Computed values

ordered Cd0.125Zn0.875Se (F-43m), hole transport by PBEsol on HSE06 bands with spin–orbit coupling -> drift mobility at 300 K 69 cm² V⁻¹ s⁻¹, weighted carrier mobility at 300 K 78 cm² V⁻¹ s⁻¹, diffusion constant at 300 K 1.8 cm²/s, transport relaxation time τ at 300 K 28 fs, percent of resistivity from LA and TA phonons (rounded to the nearest 5%) 5, conductivity mass (300 K) 0.71 m_e
rhombohedral BiAlO3 (R3c), conduction electrons by PBEsol on HSE06 bands with spin–orbit coupling (remark: The mobility isn't shown to be converged with the carriers' mesh of wavevectors; The power factor isn't converged with the carriers' mesh of wavevectors) -> drift mobility at 300 K 72 cm² V⁻¹ s⁻¹, weighted carrier mobility at 300 K 100 cm² V⁻¹ s⁻¹, diffusion constant at 300 K 1.9 cm²/s, transport relaxation time τ at 300 K 21 fs, conductivity mass (300 K) 0.51 m_e, total density-of-states effective mass at 300 K 1.3 m_e